DFT results

compound	symmetry	case	theory	remark	substitution energy [eV]
InGa3P3As	Cm	S substituting for P (site 2 of 4), 1 in 12	HSE06 hybrid DFT	doubtful: it includes the strain energy of another functional's geometry	0.87
Co6Cu	C2/m	Ru substituting for Co (next to 10 Co and 2 Cu), 1 in 30	r2SCAN meta-GGA	-	0.48
triclinic In3B2As4Sb	P1	S_As center (site 2 of 4), 1 in 16	GGA-PBEsol	-	-0.50
orthorhombic ZrRhPdAu	Pmmm	Zn_Pd center, 1 in 8	PET-OMat-S (machine-learned potential)	-	1.08
TaNbNi2Al4	Cm	Zr substituting for Ta, 1 in 4	r2SCAN meta-GGA	-	-0.83
cubic La4PoTe3	Pm-3m	Bi_Po center, 1 in 4	DFT-LDA	doubtful	0.22
rhombohedral RhPd3Te6	R3	In_Pd center (site 2 of 3), 1 in 12	optB88-vdW	doubtful: it includes the strain energy of another functional's geometry	0.49
orthorhombic Ta5Mo3	Pmm2	W_Mo center (next to 2 Mo and 6 Ta), 1 in 12	GGA-PBEsol	-	0.17
rhombohedral Mg3VRh4	R-3m	Cu_Rh center (next to 7 Mg, 6 Rh and 1 V), 1 in 16	r2SCAN meta-GGA	-	1.04
Sc4Si3	I-43d	C substituting for Si, 1 in 12	TM	doubtful: it includes the strain energy of another functional's geometry	1.69
karrooite (magnesium dititanate)	-	Sb_Ti center, 1 in 12	r2SCAN meta-GGA	-	6.74
monoclinic TiSn3SSe7	Pm	As_Se center (site 3 of 7), 1 in 14	r2SCAN+D3(BJ)-ATM	doubtful: it includes the strain energy of another functional's geometry	1.71
rhombohedral Ca2LaAl9	R-3m	Hf_Ca center, 1 in 8	r2SCAN meta-GGA	-	0.50
tetragonal Fr2ZnF4	I4/mmm	S_F center (next to 1 Zn), 1 in 20	HSE06 hybrid DFT	doubtful: it includes the strain energy of another functional's geometry	5.53
cubic V3Te	Pm-3n	Ta_V center, 1 in 24	MS0	doubtful: it includes the strain energy of another functional's geometry	0.57
cubic BaYB12	Fm-3m	K_Ba center, 1 in 4	GGA-PBEsol	-	1.89
CsLiFeS2	Cmme	P substituting for S, 1 in 12	PET-OMat-S+D3(BJ) (machine-learned potential)	-	1.59
monoclinic Co5Ni3Si4	Pm	As_Si center (site 4 of 4), 1 in 8	HSE06 hybrid DFT	-	0.92
chalcopyrite CuAlS2	I-42d	Te substituting for Cu, 1 in 8	MACE-MPA-0 (machine-learned potential)	-	2.70
rhombohedral Cd7Se5Te2	R3m	In_Cd center (site 7 of 7), 1 in 21	GGA-PBEsol	-	0.65
trigonal Co2AlSi2	P-3m1	Sc_Al center, 1 in 9	DFT-LDA	doubtful: it includes the strain energy of another functional's geometry	0.43
cubic W3Mo5	Im-3m	Pb_Mo center (next to 8 Mo), 1 in 20	rev-vdW-DF2	doubtful: it includes the strain energy of another functional's geometry	2.29
rhombohedral V3Mo4	R-3	Fe_Mo center (next to 2 Mo and 6 V), 1 in 16	MS1	doubtful: it includes the strain energy of another functional's geometry	0.31
orthorhombic Sr2AgGa	Amm2	Ba_Sr center (next to 4 Ag and 3 Ga), 1 in 12	r2SCAN meta-GGA	-	0.11